DFT results

| compound | space group | case | method | remark | result |
|---|---|---|---|---|---|
| baddeleyite-type hafnium oxide | - | Pb atom occupying a Hf lattice site (Pb_Hf), charge +1, spin 1/2, about C1 symmetry, nucleus: O with 3 Hf at 2.04 to 2.16 Å, 2.72 Å from the atom with the most spin | r2SCAN on HSE06 geometries | in a test radical the isotropic part was over 25% off the all-electron value | isotropic hyperfine interaction with the oxygen-17 nucleus -16.3 MHz; axial component of the ¹⁷O hyperfine tensor, (A∥ − A_iso)/2 -16.0 MHz |
| monoclinic ZrO2 | P21/c | F on O's site next to Ga on Zr's site, charge -1, spin 1/2, on the O site with 3 Zr at a mean 2.09 Å, about C1 symmetry, nucleus: O with 2 Zr at 2.03 to 2.06 Å and 1 Ga at 2.07 Å, 2.07 Å from the atom with the most spin | r2SCAN on HSE06 geometries | this charge is never the stable one; in a test radical the isotropic part was over 25% off the all-electron value | isotropic hyperfine interaction with the oxygen-17 nucleus -36.1 MHz; axial component of the ¹⁷O hyperfine tensor, (A∥ − A_iso)/2 -5.55 MHz |
| α-alumina | - | Y-Ge pair (Y_Al–Ge_Al), charge 0, spin 1/2, about C3 symmetry, nucleus: O with 3 Al at 1.84 to 1.96 Å and 1 Ge at 1.98 Å, 1.98 Å from the atom with the most spin, mean of 3 alike | PBEsol on HSE06 geometries | this charge is never the stable one | isotropic hyperfine interaction with the oxygen-17 nucleus -116 MHz; axial component of the ¹⁷O hyperfine tensor, (A∥ − A_iso)/2 -17.6 MHz; ¹⁷O NQCC 2.47 MHz; local spin population from Voronoi analysis 0.111 electrons |